Compound & System & Functional & Remark & Result \\
\hline
slab of orthorhombic Hf₀.₅Zr₀.₅O₂ between the (001) faces of two tungsten electrodes, with a further 6.0 O atoms per square nanometre & interstitial F (2.5 Å into the orthorhombic Hf0.5Zr0.5O2 from the electrode's outer plane that the polarization points towards; nearest its centre are F at 0.0 Å, Zr at 2.1 Å and Zr at 2.1 Å) in a stack & PBEsol on r2SCAN geometries & atoms' shifts narrowly missed their lab check; one small model of the interface; the stack has a lower, rebuilt form; includes a wider rearrangement of the stack & initial-state W 4f binding-energy shift caused by the defect (one atom 3.3 Å from the defect's centre) 0.12 eV; initial-state O 1s binding-energy shift caused by the defect (one atom 3.6 Å from the defect's centre) 0.01 eV; initial-state O 1s binding-energy shift caused by the defect (one atom 3.8 Å from the defect's centre) -0.31 eV \\
vacuum-separated ZrO₂ (111) slab containing 6 cation planes and constructed from the non-centrosymmetric orthorhombic structure (space group Pca2_1) & polar c axis, 1×2 supercell, 2 OH⁻ adsorbed on the positive surface and as many H⁺ on the negative, 2 La substituting for Zr and 1 O vacancy, all per 92 Å² cell, dopants in the central layers & r2SCAN+rVV10 & not checked against measurements; sensitive to the arrangement of H; its sign can depend on which middle layer the dopants took & change on doping in the vacuum-level step (polarization's positive face minus polarization's negative face) -0.79 eV \\